Q: What does DFT-PBE give for Pb$_2$SSe in P$\bar{1}$ (ordered variant in P$\bar{1}$) (remark: doubtful: it includes the strain energy of another functional's geometry)?
A: The E$_f$ is -0.52 eV per atom.

Q: What does AM05 give for zinc-blende ZnSe in F-43m?
A: The E$_f$ is -0.59 eV per atom.
In the lab, ZnSe (F-43m) shows a formation enthalpy of -38 kcal/mol, or -0.824 eV/atom (298 K).

Q: What does PBE+U give for La$_4$AgCrO$_8$ in Cmmm?
A: The E$_f$ is -2.99 eV per atom.

Task: estimate the DFT-PBE result for Hf$_2$Zr$_3$O$_{10}$ in R$\bar{3}$m.
Answer: E$_f$ -3.42 eV per atom

Task: estimate the DFT (LDA) result for ZrMoCN in P3m1 (remark: doubtful: it includes the strain energy of another functional's geometry).
Answer: E$_f$ -0.63 eV per atom

Q: What does SevenNet-0 (machine-learned potential) give for Rb$_2$PNO$_6$ in Pm?
A: The E$_f$ is -1.56 eV per atom.

Q: What does DFT-PBEsol give for Ta$_2$O$_5$ in I4/mmm?
A: The E$_f$ is -2.84 eV per atom.
Experiment gives Ta2O5 (phase not stated) a formation enthalpy of -2089.2 kJ/mol, or -3.0933 eV/atom.

Task: estimate the revPBE result for CoSi in P6$_3$/mmc.
Answer: E$_f$ 0.13 eV per atom
Experiment gives CoSi (FeSi type, P213) a formation enthalpy of -24 kcal/mol.

Q: What does RPBE give for Ti2CoNiSi2 in P21/m (remark: doubtful: it includes the strain energy of another functional's geometry)?
A: The E$_f$ is -0.79 eV per atom.

Task: estimate the DFT-r2SCAN result for CuO in P4$_2$/mmc (remark: doubtful: it includes the strain energy of another functional's geometry).
Answer: E$_f$ -0.66 eV per atom
In experiments on CuO (monoclinic, C2/c), the formation enthalpy is -155 kJ/mol (298 K).

Task: estimate the PET-OMat-S (machine-learned potential) result for Ge3Si5 in Pmm2.
Answer: E$_f$ 0.02 eV per atom

Task: estimate the DFT-PBEsol result for Mn$_2$PtGa in Pmmm.
Answer: E$_f$ -0.24 eV per atom

Task: estimate the DFT-PBE result for ScZrH$_4$ in R$\bar{3}$m.
Answer: E$_f$ -0.66 eV per atom

Q: What does DFT-PBE give for FeMnNi in I4mm (remark: not the ground state)?
A: The E$_f$ is 0.07 eV per atom.

Q: What does SevenNet-0 (machine-learned potential) give for Mn2PCl in R-3m (remark: not the ground state)?
A: The E$_f$ is -0.36 eV per atom.

Q: What does rSCAN give for In$_2$AlAs$_3$ in P3m1 (remark: doubtful: it includes the strain energy of another functional's geometry)?
A: The E$_f$ is -0.45 eV per atom.

Q: What does WC give for NbCrSi in P$\bar{6}$2m?
A: The E$_f$ is -0.52 eV per atom.

Q: What does DFT-PBE give for rutile WO$_2$ in P4$_2$/mnm?
A: The E$_f$ is -1.85 eV per atom.
Measurements on WO2 (P21/c) find a formation enthalpy of -587 kJ/mol, or -2.03 eV/atom.

Q: What does PBE+U give for KNiV2O7 in P2/c?
A: The E$_f$ is -2.04 eV per atom.

Task: estimate the DFT-PBE result for Ba$_2$ZrNbO$_6$ in Fm$\bar{3}$m.
Answer: E$_f$ -3.05 eV per atom

Q: What does DFT-r2SCAN give for Ge$_2$In$_2$O$_5$ in P$\bar{3}$m1 (remark: doubtful: it includes the strain energy of another functional's geometry)?
A: The E$_f$ is -1.15 eV per atom.

Task: estimate the MACE-MPA-0 (machine-learned potential) result for NaInOS in Pmm2.
Answer: E$_f$ -1.17 eV per atom

Task: estimate the SevenNet-0 (machine-learned potential) result for Sc2YInO6 in Cm.
Answer: E$_f$ -3.00 eV per atom

Task: estimate the PBE+U result for GdRh$_2$Cu$_2$Ga$_8$ in Fmmm.
Answer: E$_f$ -0.39 eV per atom